DFT results

| Compound | System | Functional | Energy of mixing from InSbTe3 and InSbSe3 as such sheets [meV/atom] |
|---|---|---|---|
| InSbTeSe₂ | 2D form | PET-OMat-S+D3(BJ) (machine-learned potential) | 22.07 |